orthorhombic Si2N2O in Cmc2_1, nickel replacing silicon, charge -1, spin 3/2, about C1 symmetry, nucleus: N with 2 Si at 1.68 Å and 1 Ni at 1.87 Å, 1.87 Å from the atom with the most spin | r²SCAN on HSE06 geometries | ¹⁴N NQCC: -1.48 MHz | spin density integrated over the atom's Voronoi cell: 0.211 electrons
MoSSe/MoSSe bilayer in AbA AbA stacking whose lower layer has its S side up and upper layer its S side down, sequence Se-Mo-S then S-Mo-Se from the bottom, under -4% biaxial strain, stacking listed bottom to top, anions in uppercase | r²SCAN+rVV10 (remark: not checked against measurements) | total energy relative to the AbA BcB configuration: 64.94 meV per unit cell | vertical separation between the closest atomic planes of neighboring layers: 3.698 angstrom
SiH3N(CH3)2 adsorbed on Si-terminated C54-TiSi2(111) precovered with 4.4 CH3CH(CH3)O per nm², 1.36 nm² cell | rev-vdW-DF2 (remark: this method missed its lab check on clean surfaces; the surface itself rearranges; the layer rearranges into a lower form than its reference; an adsorbed state may be short-lived; it may split as it lands; the search may have missed a lower arrangement of the layer) | energy of adsorption (negative = exothermic): -0.33 eV
Si, gold on a lattice site adjacent to sulfur on a lattice site, net magnetization 1 μB (q = 0), 0 μB (q = -1) | DD-r²SCAN (remark: such values missed their lab check) | photoluminescence linewidth at 0 K for recombination of a valence-band hole with the defect in charge state -1: 0.11 eV
free-standing (111) slab of polar orthorhombic (Pca21) Hf0.5Zr0.5O2 with 10 cation layers, polar axis along c, alternating Hf and Zr planes, clean surfaces | r²SCAN+rVV10 (remark: not checked against measurements; includes the effect of the field from its faces' net charge) | surface excess stress per side of the slab, parallel to the 7.14 Å cell axis (negative if compressive): 1.56 N/m | half the slab's total excess 2D stress perpendicular to the 7.14 Å lattice vector (tensile positive): 2.20 N/m | absolute in-plane excess shear stress per surface parallel to the 7.14 Å cell edge: 0.30 N/m
α-Al2O3 in R-3c, gallium replacing aluminum adjacent to an oxygen self-interstitial, charge -1, spin 1/2, about C1 symmetry, nucleus: Ga with 6 O at 1.90 to 2.15 Å, part of the defect, 4.08 Å from the atom with the most spin | HSE06 (remark: this charge is never the stable one; the isotropic part lacks core polarization) | ⁶⁹Ga A-tensor eigenvalue of least magnitude: -38.6 MHz | ⁶⁹Ga A-tensor eigenvalue of intermediate magnitude: -47.4 MHz | ⁶⁹Ga principal hyperfine coupling constant (largest in magnitude): -47.9 MHz
cubic TiN in Fm-3m, V in solid solution, chemical-potential range limited by precipitation of the pure elements or by vacancies forming spontaneously, without other compounds as competing phases | r2SCAN (remark: not checked against measurements) | activation energy for interstitial diffusion at equilibrium under Ti-rich conditions, referenced to the most stable site: 8.00 eV | activation energy for interstitial diffusion at equilibrium under N-rich conditions, referenced to the most stable site: 10.22 eV
amorphous multicomponent oxide with In, Ga and Zn cations in a mole ratio of 3:1:1, In atom (bonded to 5 O; 3.88 Å from the defect) at an O vacancy (charge +2; the missing O was bonded to 1 In and 2 Ga; nearest metals Ga at 2.1 Å, Ga at 2.2 Å, In at 2.8 Å, In at 3.4 Å and In at 3.5 Å) | LAK on r²SCAN geometries (remark: such values missed their lab check, which had only other elements; a learned potential made the glass) | ¹¹⁵In quadrupolar coupling constant C_Q: 141 MHz
tetragonal CuAl2 in I4/mcm, antimony replacing aluminum, chemical-potential range limited by precipitation of the pure elements or by vacancies forming spontaneously, without other compounds as competing phases | RPBE on r²SCAN geometries (remark: not checked against measurements) | defect formation energy of dissolved Sb, Cu-rich chemical potentials, bulk Sb reference: 0.49 eV | defect formation energy of dissolved Sb, Al-rich chemical potentials, bulk Sb reference: 0.71 eV
AlN, carbon replacing nitrogen adjacent to lithium replacing aluminum, charge -2, spin 1/2, about C3v symmetry, nucleus: Al with 4 N at 1.83 to 1.91 Å, 4.88 Å from the atom with the most spin, mean of 3 alike | HSE06 (remark: the isotropic part lacks core polarization) | isotropic hyperfine parameter a for ²⁷Al: 2.73 MHz | axial part b of the aluminum-27 hyperfine interaction (A∥ = A_iso + 2b): 0.43 MHz
Zn2SnO4 in P4122, Ba on Zn's site, on the 4c site with 4 O neighbours at a mean 1.99 Å | HSE06 | nearest-neighbour Ba–O distance, charge state +2: 2.36 angstrom | Ba displacement from the ideal lattice site, charge state +2: 0.15 angstrom | nearest-neighbour Ba–O distance, charge state +1: 2.32 angstrom | Ba displacement from the ideal lattice site, charge state +1: 0.12 angstrom | nearest-neighbour Ba–O distance, charge state 0: 2.33 angstrom | Ba displacement from the ideal lattice site, charge state 0: 0.07 angstrom
the reaction HCN* → CN* + H* on Al/Ru-terminated RuAl(110) | r²SCAN+rVV10//rev-vdW-DF2 (remark: the same calculation in rev-vdW-DF2 missed its lab check; the slab's lower magnetic state isn't used) | forward activation barrier from the adsorbed reactant: 1.03 eV | apparent activation barrier, referenced to the gas-phase reactant: -1.56 eV
4H-SiC, boron replacing carbon adjacent to beryllium replacing silicon, 4H polytype, charge -2, spin 1/2, on the hexagonal site of Si and the quasi-cubic site of C, about Cs symmetry, nucleus: C with 4 Si at 1.87 to 1.91 Å, 3.07 Å from the atom with the most spin, mean of 2 alike | r²SCAN on HSE06 geometries (remark: in a test radical the isotropic part was over 25% off the all-electron value) | ¹³C isotropic hyperfine parameter a_iso: 19.1 MHz | ¹³C anisotropic hyperfine parameter b (A∥ = a + 2b): 4.12 MHz
AlCl3* → AlCl2* + Cl* on Al/Co-terminated CoAl(110) with 6.6 Cl per nm² already adsorbed, surface cell area 0.91 nm² | RPBE//rev-vdW-DF2 (remark: the saddle has no imaginary mode on a rigid slab; the layer rearranges into a higher form than its reference, and a lower one may exist; any barrier to entering the layer is left out) | apparent activation barrier, referenced to the gas-phase reactant: 1.26 eV
tetragonal MgZnSe2 in P-4m2, tungsten replacing zinc, ordered phase of the alloy | HSE06 | highest stable charge q: 2 e | lowest thermodynamically stable charge state: -1 e
HCl* → Cl* + H* on NiSi2(111), Si termination, Ni precoverage 15.6 nm⁻², surface cell area 1.15 nm² | RPBE//rev-vdW-DF2 (remark: not checked against measurements) | reaction energy relative to isolated adsorbed species, without coadsorbate interactions: -0.44 eV